With r²SCAN, we obtain for the O-site N dopant in a-InGaZnO4 (3 K/ps quench) (charge +1, as N bonded to an O, with O bonded to Zn at 1.98 Å, In at 2.23 Å, and N bonded to Ga at 1.90 Å, Zn at 2.01 Å, Zn at 2.01 Å) (remark: a learned potential made the glass) a bond length d(O-N) of 1.491 Å, a highest local vibrational mode frequency of the defect (harmonic, frozen host) of 838 cm⁻¹, a Bader effective charge of that O of -0.88 e and a Bader effective charge of that N of -0.88 e.

Calculations on the reaction Si-O + NH3 → Si-NH2 + H-O of one molecule with one Si-O bond in a-SiO2 (transition state for attack on a representative 1.61 Å Si–O bond, attacked Si coordinated by 4 O, leaving O by 2 Si at 158° to that bond) with r2SCAN+rVV10 (remark: a learned potential made the glass) yield a magnitude of the imaginary frequency with all other glass atoms fixed of 511 cm⁻¹, a Si–O distance (attacked atom to leaving atom) of 2.43 Å, a Si–N_mol distance at the attacked Si of 1.82 Å, a separation between the incoming molecule's N and the transferred H of 1.16 Å and a separation between the departing oxygen and the hydrogen being transferred of 1.33 Å.

With CCSD(T)//ωB97X-D3(BJ), we obtain for the gas-phase dissociation GaCl(NEtMe) → GaCl + NEtMe (remark: not checked against measurements) a BDE at 0 K of 0.90 eV.

With r2SCAN+rVV10, we obtain for In-doped wurtzite Al0.67Sc0.33N with In on 12.5% of cation sites (zero pressure, one Al26Sc16In6N48 SQS) (remark: this method missed its lab check) an optical dielectric constant normal to the c-axis of 5.23 and an extraordinary component of the high-frequency dielectric tensor, E ∥ c of 5.49.

Calculations on N on O's site next to N on O's site in bixbyite In2O3 (Ia-3) (in its lowest form at each charge) with DD-r2SCAN (remark: the supercell may bias an open shell's anisotropy; not checked against measurements) yield a min. slope of formation energy vs. (001) biaxial tensile strain across orientational variants of the defect, q = +2, E_F = VBM of -147 meV/%, a maximum dE_f/dε over defect orientations for biaxial tensile strain in the (001) plane, q = +2, E_F at the VBM of 26 meV/%, a strain derivative of the defect formation energy for uniaxial stress along [110] (tensile strain positive), charge state +2, E_F at the VBM, minimum over defect orientations of -51 meV/% and a max. dE_f/dε over orientations (uniaxial stress ∥ [110], tensile ε > 0, q = +2, E_F = E_VBM) of 41 meV/%.

Calculations on the Ru monomer on monolayer WSe2 with HSE06//r2SCAN+rVV10 (remark: the same calculation in r2SCAN+rVV10 missed its lab check on barriers) yield an E_a for hopping along the fast-diffusion direction of 0.739 eV.

With ωB97M-V/SMD//B3LYP-D4, we obtain for the conversion of H2O2 and SiH(SiH3)3 to Si(OOH)(SiH3)3 and H2 in an aqueous medium (undissociated species, c = 1 mol/L, pure H2O as implicit solvent only) (remark: checked against only a few measurements) a Gibbs free energy of reaction at 25 °C of -20.6 kJ mol⁻¹ and a reaction electronic energy of -18.9 kJ mol⁻¹.

With a collision-limit estimate on r2SCAN-D4//PBE0-D3(BJ), we obtain for the gas-phase reaction SiEtF3 → SiF3 + Et (remark: not checked against measurements) an upper-bound log10 k(p→∞) at 200 °C, with k in s⁻¹ of -21.7, an upper-bound log10 k(p→∞) at 300 °C, with k in s⁻¹ of -14.5 and an upper-bound log10 k(p→∞) at 400 °C, with k in s⁻¹ of -9.4.

Calculations on a single Mn adatom on clean GaN(10-10) with r2SCAN+rVV10 yield a nearest-neighbor N distance at the lowest-energy site of 2.02 Å, a Δz from the clean surface's topmost atom, at the most stable binding site of 1.67 Å, a Bader charge in the most favourable adsorption site of 0.63 e and an adatom local spin magnetic moment, magnitude, by Hirshfeld analysis at the energetically most favorable site of 4.97 μB.

With HSE06 on r2SCAN+rVV10 geometries, we obtain for monoclinic HfO2, space group P21/c, doped with gadolinium (12.5% of cation sites) and containing 3.12% compensating oxygen vacancies (zero pressure, one Hf28Gd4O62 SQS) (remark: not checked against measurements) a ΔE vs. Pca2_1 of -39.7 meV per formula unit.

Calculations on an interstitial O atom in 4H-silicon carbide (P63mc, No. 186) (4H structure, net charge 0, Cs-symmetric geometry) with PBEsol at r2SCAN's lattice yield a d(O–C) at the defect of 1.409 Å.

Calculations on the gas-phase oxygen transfer RhCp + N2O → RhOCp + N2 with ωB97M-V//ωB97X-D3(BJ) (remark: this method missed its lab check on transition metals' reaction enthalpies) yield a ΔH_r(T = 298 K) of -248.0 kJ mol⁻¹, a reaction Gibbs energy Δ_rG at 100 °C and 1 bar of -248.6 kJ mol⁻¹, a reaction Gibbs energy Δ_rG at 200 °C and 1 bar of -248.3 kJ mol⁻¹, a reaction Gibbs energy Δ_rG at 300 °C and 1 bar of -248.0 kJ mol⁻¹ and a reaction Gibbs energy Δ_rG at 400 °C and 1 bar of -247.7 kJ mol⁻¹.

With rev-vdW-DF2, we obtain for SiClN(CH3)2 adsorbed on the Si-terminated NiSi2(111) surface a shortest interfacial N–Si bond, adsorbate N to surface Si of 2.00 Å, a shortest adsorbate-surface Si-Si bond length of 2.40 Å, a shortest interfacial Si–Ni bond, adsorbate Si to surface Ni of 2.45 Å, a C–N bond distance in the adsorbate of 1.49 Å, a N–Si bond distance in the adsorbate of 1.90 Å and a Si–Cl bond distance in the adsorbate of 2.12 Å.

Calculations on Pd on the Si site in β-silicon nitride (spin-polarized, total moment 1 μB at charge state -3 and 0 μB at charge state -4) with r2SCAN + one-dimensional multiphonon theory with HSE06 coupling (remark: an unsure charge correction; the repulsion is overstated; such values missed their lab check badly, and real capture can be far faster) yield a σ_n (direct multiphonon, 300 K, q = -3) of 3.6e-22 cm².

Calculations on NiSi (Pnma) (MnP-type structure, axes b < a < c, in tension along [100], other stresses relaxed) with GGA-PBEsol (remark: not well converged with the k-mesh, so an early peak may not be real) yield a true stress in tension at 27.5% strain of 18.2 GPa.

Calculations on an In atom (with a share of the trapped electrons; neighbours O at 2.11, 2.13, 2.16 and 2.65 Å; nearest metal In at 2.78 Å; 4.52 Å from the defect) at interstitial H (charge -1; as a hydroxyl; nearest metals Zn at 2.4 Å, In at 2.6 Å, In at 2.8 Å, In at 2.9 Å and In at 3.1 Å) in a-InGaZnO (In:Ga:Zn = 5:1:6) with HSE06 ΔSCF on r2SCAN geometries (remark: not checked against measurements; a learned potential made the glass; metals trap two of the electrons, and in HSE06 such forms are almost never as stable as charge +1; includes a lasting rearrangement of the glass; without the cell's charged background, about 0.2 eV higher per unit of positive charge) yield an In 3d core-level binding energy shift relative to the In average in the defect-free film of -0.22 eV.